{"formula": "GaN", "case": "phosphorus substituting for nitrogen neighboring iron substituting for gallium, charge 0, spin 5/2, about C3v symmetry, nucleus: Ga with 4 N at 1.94 to 1.96 Å, 4.8 Å from the atom with the most spin", "xc": "DD-PBE0 on HSE06 geometries", "⁶⁹Ga nuclear quadrupole coupling eQV_zz/h [MHz]": 4.81, "spin-up minus spin-down electron count in the atom's Voronoi cell [electrons]": 0.003}